Computed values

MgAg3Ga3(10-11) (space group R-3, no. 148) (12.2 Å film) was studied in r²SCAN+D3(BJ), where its work function φ equals 4.15 eV. Rh2In3(0001) (space group P-3m1, no. 164) (21.9 Å film) was studied in HSEsol, where its work function φ equals 4.31 eV.